formula & space group & system & functional & result \\
\hline
Sn(PO4)F & Pnma & - & r2SCAN meta-GGA & average volume per atom 12.8 Å3/atom \\
La4CoCu3 & Pmm2 & - & r2SCAN+rVV10 & calculated energy gap 0.00 eV \\
Ca7Ga3N2 & Cmmm & (021) slab & r2SCAN meta-GGA & surface formation energy 0.76 J/m² \\
NaBa8Ag7Te8F8 & I-4m2 & - & r2SCAN+rVV10 & crystal density 6.38 g/cm³; decomposition energy ΔE_d (compound minus competing phases) 4 meV atom⁻¹; E_coh per atom 4.36 eV per atom \\
Zn2GaO2N & P63mc & - & the study of doping limits (r2SCAN, against HSE06's band edges) & E_F − E_V at the p-type doping limit 2.15 eV; n-type dopability limit below the conduction-band minimum (CBM) -0.72 eV \\
Hf5Al3C & P6_3/mcm & - & r2SCAN meta-GGA & total magnetic moment per atom 0.00 μB/atom \\
Rh2InTe & P2_1/c & (011) slab & r2SCAN meta-GGA & surface formation energy 1.01 J/m² \\
SrZnSe2 & I-42d & - & r2SCAN+rVV10 & formation enthalpy -1.45 eV per atom \\